| compound | space group | system | theory | result |
|---|---|---|---|---|
| fluorite-type Ga2Pt | - | - | DFT-PBEsol | density of states N(E) averaged over approximately E_F ± 0.2 eV 0.378 states/eV per atom; Fermi-surface average of v_F 10.69 10⁵ m/s; shear modulus (VRH average) 23.66 GPa; Hill Young's modulus E_H 66.99 GPa; C11 155.3 GPa; C12 121.5 GPa |
| Cu2Sb | P4/nmm | -0.75% biaxial strain in the (001) plane | PBE+rVV10L | density of states N(E) averaged over approximately E_F ± 0.2 eV 0.316 states/eV per atom |
| Ni3Cu3Sn2 | Pmm2 | -1.2% biaxial strain in the (001) plane | DFT-PBE | density of states N(E) averaged over approximately E_F ± 0.2 eV 0.506 states/eV per atom |
| Ti3P2S3 | P-62m | biaxially strained by -1% in the (0001) plane | DFT-PBE | density of states N(E) averaged over approximately E_F ± 0.2 eV 0.297 states/eV per atom; strain energy E_s 3.295 meV per atom; mean biaxial stress (tension positive) -3.038 GPa |